Computed values

- Mg2Zn2S3Se in P3m1: PET-OMat-S (machine-learned potential) (remark: without LO-TO splitting) ω_max(Γ) 374 cm^-1
- TiCoGe in P-62m, hexagonal, +3.6% biaxial strain in the (0001) plane: hybrid DFT (HSE06) calculated band gap 0.00 eV
- CsRbTl2Hg2S4 in P2, monoclinic: DSH+SOC calculated band gap 2.79 eV
- In3Al3P5Bi in Cm, monoclinic: PET-OMat-S (machine-learned potential) Voigt–Reuss–Hill shear modulus 30.05 GPa, Young's modulus E in the Hill approximation 77.21 GPa, polycrystalline Poisson's ratio ν (Hill average) 0.285, polycrystalline longitudinal elastic wave velocity v_l 4.811 km/s, polycrystalline transverse sound velocity 2.640 km/s, θ_D from elastic constants 298.4 K
- Ca2Mg2AsSe2Cl in Imm2, orthorhombic: DFT (LDA) mean clamped-ion dielectric constant 6.688, isotropically averaged refractive index n(λ → ∞) 2.586
- Rh2AgIn3 in P4/mmm, tetragonal: SevenNet-l3i5 (machine-learned potential) average volume per atom 18.5 Å³ per atom
- Cd2HgS2Te in I-4m2, tetragonal: DFT (r2SCAN) softest optical mode frequency at q = 0 (negative if unstable) 33.85 cm^-1
- In3B4P4As3 in R3m: PET-MAD-S 1.6 (machine-learned potential) (remark: without LO-TO splitting) ω_max(Γ) 819 cm^-1
- Ga5AlP2As4 in R3, rhombohedral, +2.4% uniaxial strain along [1-100]: DFT (PBEsol) E_strain 4.478 meV atom⁻¹, tension-positive uniaxial stress 2.705 GPa
- Ti3Cu in P4/mmm, tetragonal: DFT (LDA) average DOS within approximately ±0.2 eV of the Fermi level 0.938 states/eV per atom
- Ti3TaC2As2 in P3m1, trigonal: DFT (r2SCAN) average DOS within approximately ±0.2 eV of the Fermi level 0.466 states/eV per atom
- SnGe3S2Se6 in Pm: rVV10 average volume per atom 23.6 Å³ per atom
- MoCl6 in P-31m, trigonal, at 1.5 GPa: PET-OMAD-S+D3(BJ) (machine-learned potential) softest optical mode frequency at q = 0 (negative if unstable) 93.49 cm^-1
- SrPbCdO2ICl in Cm: MACE-MPA-0 (machine-learned potential) average volume per atom 25.6 Å³ per atom
- Ti3ZnC2 in P63/mmc, hexagonal: hybrid DFT (HSE06) softest optical mode frequency at q = 0 (negative if unstable) 55.45 cm^-1
- Al4P3Sb in P3m1, trigonal: MACE-MPA-0 (machine-learned potential) E_f -0.46 eV per atom